Sr3Ca4Zn (space group P4/mmm), neutral Ca-on-Sr antisite (Ca_Sr) (site 1 of 2), 32-atom cell; DFT (r2SCAN); electronic density of states near the Fermi level (within about 0.4 eV): 1.088 states/eV per atom
Pt4CuAg (space group I-4m2); DFT (PBEsol) (remark: doubtful); electronic density of states near the Fermi level (within about 0.4 eV): 0.419 states/eV per atom
Hf2Ti2BiSb (space group I4mm), In substitutional on Sb (In_Sb), 1 in 5; DFT (PBEsol); electronic density of states near the Fermi level (within about 0.4 eV): 0.699 states/eV per atom
RuPdAs (space group F-43m), Ge substitutional on As (Ge_As), 1 in 16; HISS; electronic density of states near the Fermi level (within about 0.4 eV): 0.335 states/eV per atom
Cu3SbSe4 (space group Pmn2_1); r²SCAN+SOC; electronic density of states near the Fermi level (within about 0.4 eV): 0.327 states/eV per atom
Pd6MgIn (space group Cmmm); DFT (PBEsol); electronic density of states near the Fermi level (within about 0.4 eV): 0.759 states/eV per atom; VRH shear modulus G: 49.35 GPa; E_Hill: 134.4 GPa; highest Γ-point phonon frequency of the simulation cell: 265.5 1/cm; excess enthalpy over a mechanical mixture of I4/mmm Pd3In and I4/mmm Pd3Mg: 3.844 meV per atom; VRH Poisson's ratio: 0.362
ordered W0.125Mo0.875 (space group P4/mmm), neutral Mo monovacancy (V_Mo) (site 1 of 4), 32-atom cell; hybrid DFT (HSE06) (remark: doubtful); electronic density of states near the Fermi level (within about 0.4 eV): 0.456 states/eV per atom
U2Co3Ge (space group P6_3/mmc); PBEsol+SOC (remark: doubtful); electronic density of states near the Fermi level (within about 0.4 eV): 1.708 states/eV per atom; largest atomic spin magnetic moment: 0.046 μ_B
Ta2WAl (space group P4/mmm); HSEsol; electronic density of states near the Fermi level (within about 0.4 eV): 0.413 states/eV per atom; VRH shear modulus G: 104.1 GPa; E_Hill: 269.8 GPa; C11: 312.9 GPa; C12: 184.5 GPa; C13: 154.0 GPa
La5Pd2Al (space group Fmmm), Pb substitutional on Al (Pb_Al), 1 in 4; DFT (r2SCAN); electronic density of states near the Fermi level (within about 0.4 eV): 1.081 states/eV per atom
orthorhombic La2CuO4, Al substitutional on Cu (Al_Cu), 1 in 4; r²SCAN+SOC; electronic density of states near the Fermi level (within about 0.4 eV): 0.088 states/eV per atom
AgCuZnGeTe4 (space group I-4); optPBE-vdW; electronic density of states near the Fermi level (within about 0.4 eV): 0.260 states/eV per atom
Sc4PdCu2Ga (space group R-3m), neutral Ga-on-Sc antisite (Ga_Sc) (8-fold site), 32-atom cell; HISS; electronic density of states near the Fermi level (within about 0.4 eV): 0.479 states/eV per atom
SnGe13 (space group P1); optB88-vdW; electronic density of states near the Fermi level (within about 0.4 eV): 0.041 states/eV per atom
Ti2CF2, sheet; DFT (PBEsol); electronic density of states near the Fermi level (within about 0.4 eV): 0.329 states/eV per atom
Fe3Sn (space group P6_3/mmc), Ni substitutional on Fe (Ni_Fe), 1 in 18; MS1; electronic density of states near the Fermi level (within about 0.4 eV): 0.565 states/eV per atom; DOS spin polarization near E_F: -14.75 %; total spin moment per cell: 41.33 μ_B; largest atomic spin magnetic moment: 2.523 μ_B
MnFe3Co4Ni8 (space group Pmm2), Cu substitutional on Ni (Cu_Ni) (site 1 of 8), 12.5% Cu; HSEsol; electronic density of states near the Fermi level (within about 0.4 eV): 0.272 states/eV per atom; DOS spin polarization near E_F: -31.43 %; total spin moment per cell: 26.25 μ_B; largest atomic spin magnetic moment: 3.940 μ_B
Co2CuSi2 (space group P4/mbm), Rh substitutional on Co (Rh_Co), 1 in 12; DFT (PBEsol); electronic density of states near the Fermi level (within about 0.4 eV): 0.335 states/eV per atom
Nb9Pd25Ge2 (space group Immm), middle pair; hybrid DFT (HSE06); electronic density of states near the Fermi level (within about 0.4 eV): 0.378 states/eV per atom
Ca2NiSn2 (space group C2/m); optPBE-vdW; electronic density of states near the Fermi level (within about 0.4 eV): 0.554 states/eV per atom
In6As5Sb (space group P-1), Se substitutional on As (Se_As) (site 2 of 3), 1 in 10; AM05; electronic density of states near the Fermi level (within about 0.4 eV): 0.449 states/eV per atom
Sr2Cu3ZnSn4 (space group C222), In substituting for Sn (site 1 of 3), 1 in 12; vdW-DF3-opt1; electronic density of states near the Fermi level (within about 0.4 eV): 0.363 states/eV per atom
Ba4Mg2RhCu (space group P-6m2), neutral Cu monovacancy (V_Cu), 32-atom cell; DFT (r2SCAN); electronic density of states near the Fermi level (within about 0.4 eV): 0.855 states/eV per atom
Hf5NbC3 (space group P31m); DFT (PBEsol); electronic density of states near the Fermi level (within about 0.4 eV): 0.741 states/eV per atom; VRH shear modulus G: 52.51 GPa; E_Hill: 141.1 GPa; highest Γ-point phonon frequency of the simulation cell: 622.6 1/cm; excess enthalpy over a mechanical mixture of P-3m1 Nb2C and P-3m1 Hf2C: 11.45 meV per atom; VRH Poisson's ratio: 0.343
TaW2S6 (space group Cm), neutral S monovacancy (V_S) (site 2 of 6), 27-atom cell; r²SCAN+D3(BJ); electronic density of states near the Fermi level (within about 0.4 eV): 0.301 states/eV per atom
MgCu2SnTe4 (space group P-42m); r²SCAN+D3(BJ) (remark: doubtful: the average over energy may be far from the value at the Fermi level itself, and can even change the other way); electronic density of states near the Fermi level (within about 0.4 eV): 0.190 states/eV per atom
Zr3Ti3GeSi2 (space group P31m), neutral Zr monovacancy (V_Zr), 27-atom cell; SCAN; electronic density of states near the Fermi level (within about 0.4 eV): 0.784 states/eV per atom
ZrFe6P4 (space group P-6m2), neutral P-on-Fe antisite (P_Fe) (11-fold site), 33-atom cell; DFT (PBEsol); electronic density of states near the Fermi level (within about 0.4 eV): 0.597 states/eV per atom
V (space group Pm-3n), neutral O interstitial (O_i), 32-atom cell; DFT (PBEsol); electronic density of states near the Fermi level (within about 0.4 eV): 1.223 states/eV per atom
Y5ScPt6 (space group C2/m); hybrid DFT (HSE06); electronic density of states near the Fermi level (within about 0.4 eV): 0.473 states/eV per atom
Mg5GaSn (space group P4/mmm); hybrid DFT (HSE06) (remark: doubtful); electronic density of states near the Fermi level (within about 0.4 eV): 0.229 states/eV per atom
V4GaC3 (space group P6_3/mmc), S substitutional on C (S_C) (site 1 of 2), 16.7% S; hybrid DFT (HSE06); electronic density of states near the Fermi level (within about 0.4 eV): 0.393 states/eV per atom